HSE predicts that intermetallic Mg2Au9(0 0 1) surface in C2/m, #12 (t_film = 6.2 Å) (remark: doubtful: it includes the strain energy of another functional's geometry) has a surface energy of 1.08 J/m².
MS1 predicts that V_{Sr}[0] (site 1 of 2) in strontium tantalum gallium oxide Sr3TaGa2O9 in P-3m1, #164 (relative to the pure elements, supercell of 30 atoms) (remark: doubtful: it includes the strain energy of another functional's geometry) has a formation energy of 9.26 eV.
r²SCAN+rVV10 predicts that Al_{Si}[0] in cobalt aluminum silicide CoAl6Si2 in P31m, #157 (27-atom simulation cell) has a density of electronic states g(E) within roughly 0.4 eV on either side of the Fermi level of 0.243 states/eV per atom.
HSE predicts that Zr_{Ti} in intermetallic Ti2Mo in I4/mmm, #139 (1 of 18 replaced) has a ΔE_sub of -0.01 eV.
r²SCAN gives B_{O} (site 2 of 2) in barium iridium oxide Ba2Ir3O9 in I23, #197 (1 of 18 replaced) an average bond length at the dopant site (2 nearest neighbors) of 1.863 Å and a relative variation of the volume per atom of 1.495 %.
HSE06+D3 gives a sheet of Cu2ZrS3 in P21/m (3 layers) a mean NN distance of 2.337 Å, a z_max − z_min of the atomic positions of 14.74 Å and a mean interlayer distance of 5.826 Å.
optPBE-vdW gives intermetallic LaYInGa(1 1 0) surface in P4mm, #99 (t_film = 10.4 Å) (remark: doubtful: it includes the strain energy of another functional's geometry) a surface energy of 0.96 J/m².
PET-OMat-S (machine-learned potential) gives the copper silver aluminum telluride CuAgAl2Te4 in I-4, #82 a Hill shear modulus of 18.59 GPa, a VRH Young's modulus of 49.16 GPa, a formation energy referenced to the I-42d phases of CuAlTe2 and AgAlTe2 of 6.192 meV per atom, an isotropic Poisson ratio (VRH) of 0.323, a longitudinal wave velocity of the polycrystalline aggregate of 3.713 km/s and an aggregate shear-wave velocity V_S of 1.901 km/s.
rigid-ion Morse (force field) gives cubic SrSnO3 in Pm-3m, #221 a B_0 of 155 GPa.
MGGAC predicts that Al_{Si} in palladium silicide Pd2Si in Fm-3m, #225 (1 of 8 replaced) has a density of electronic states g(E) within roughly 0.4 eV on either side of the Fermi level of 0.424 states/eV per atom.
mTASK predicts that Re substituting for Y in YVO4 in I41/amd (1 in 8) has a total spin moment per cell of 4 μB and a maximum local spin moment of 2.677 μB.
HSE gives intermetallic Sc4FeRh3(1 0 0) surface in I4/mmm, #139 (t_film = 4.5 Å) (remark: doubtful: it includes the strain energy of another functional's geometry) a surface energy of 1.47 J/m².
vdW-DF3-opt2 predicts that the zirconium telluride ZrTe2 in C2/m, #12 has a density of electronic states g(E) within roughly 0.4 eV on either side of the Fermi level of 0.375 states/eV per atom.
GGA-PBEsol predicts that Na2Ge2BiSbTe6 in Cm has an average volume per atom of 29.5 A^3/atom.
MS-PBEl predicts that the magnesium hafnium arsenide MgHfAs in Fmmm, #69 has a density of electronic states g(E) within roughly 0.4 eV on either side of the Fermi level of 0.387 states/eV per atom.
PBE0-1/3 predicts that V_{W}[0] in lithium iron tungsten oxide LiFeW2O8 in C2/c, #15 (48-atom simulation cell) (remark: not the ground state) has a calculated largest gap near E_F of 2.649 eV, a calculated energy of the lowest unoccupied state relative to the highest occupied state of 2.649 eV, a total spin moment per cell of 14 μB and a maximum local spin moment of 3.544 μB.
HSE predicts that Cu_{Zn} in sodium lithium zinc oxide NaLiZnO2 in P3m1, #156 (1 of 9 replaced) (remark: doubtful) has a calculated largest gap near E_F of 2.841 eV.
rMS-RPBEl predicts that Ca_{i}[0] in barium calcium zinc sulfide BaCaZnS3 in Cmcm, #63 (36-atom simulation cell) (remark: doubtful) has a total spin moment per cell of 0.253 μB and a maximum local spin moment of 0.022 μB.
rev-vdW-DF2 gives intermetallic Pd5Sn(1 0 0) surface in C2/m, #12 (t_film = 12.4 Å) a density of electronic states g(E) within roughly 0.2 eV on either side of the Fermi level of 0.889 states/eV per atom.
r²SCAN predicts that V_{As}[0] in SrAsH in P21/m, #11 (relative to the pure elements, supercell of 48 atoms) (remark: doubtful) has a formation energy of 2.23 eV.
r²SCAN predicts that intermetallic Ba5Ca in P-62m, #189 has a lattice parameter a of 7.653 Å, a c of 7.257 Å, a crystallographic density D_x of 3.278 g/cm3, a mean NN distance of 4.368 Å and a minimum nearest-neighbour distance of 4.323 Å.
rVV10 predicts that Sb2S2Te in R3m, #160 has an average volume per atom of 27.9 A^3/atom.
r²SCAN predicts that intermetallic Pt2Cu13(0 1 0) surface in P-1, #2 (t_film = 10.7 Å) has a density of electronic states g(E) within roughly 0.2 eV on either side of the Fermi level of 0.362 states/eV per atom.
r²SCAN+SOC gives H_{i}[0] in yttrium tungsten oxide YW4O12 in I4/mmm, #139 (34-atom simulation cell) (remark: doubtful: a missing or small moment may come from starting with too little spin, or none) a density of electronic states g(E) within roughly 0.4 eV on either side of the Fermi level of 0.261 states/eV per atom.
HSE predicts that v_{O}[0] (site 2 of 4) in aluminum vanadium oxide Al2V2O7 in C2/c, #15 (relative to the pure elements, supercell of 44 atoms) (remark: doubtful: it includes the strain energy of another functional's geometry) has a formation energy of 6.08 eV.
HSE predicts that a two-dimensional crystal of InSiS3 has a valence band maximum below the vacuum level of 6.93 eV.
LDA gives a neutral Hf vacancy (site 2 of 3) in Hf5NbRu6 in Immm (24-atom cell, from the pure elements) (remark: doubtful: it includes the strain energy of another functional's geometry) a formation energy of 3.99 eV.
LDA gives intermetallic WAu in Pm-3m, #221 a density of electronic states g(E) within roughly 0.2 eV on either side of the Fermi level of 1.322 states/eV per atom and an average electron speed at the Fermi level of 3.664 10⁵ m/s.
HISS gives the (1 0 0) surface of titanium ruthenium silicide TiRuSi in Pnma, #62 (t_film = 9.0 Å) a calculated VBM–CBM gap of 0.00 eV.
r²SCAN predicts that Sr_{Ca}[0] in intermetallic Sr2CaAu2 in P4/mbm, #127 (40-atom simulation cell) has a density of electronic states g(E) within roughly 0.4 eV on either side of the Fermi level of 0.570 states/eV per atom.
GGA-PBEsol gives Mg4La4N4SO3 in Cm, #8 an average volume per atom of 17.2 A^3/atom.
HSE predicts that Y4ScSiTe5 in C2/m, #12 (remark: doubtful: it includes the strain energy of another functional's geometry) has a formation energy referenced to the C2/m phases of Sc5SiTe5 and Y5SiTe5 of 23.82 meV per atom.